## IrCoZn6 (Pmm2), neutral vacant Zn site (Va_{Zn}) (site 2 of 4), cell size N_atoms = 32
r²SCAN results
N(E) within ~0.4 eV of E_F: 0.408 states/eV per atom